Calculated properties

At the optB88-vdW level, Ti₃Se (Pm-3n) shows an energy of formation of -0.4 eV per atom.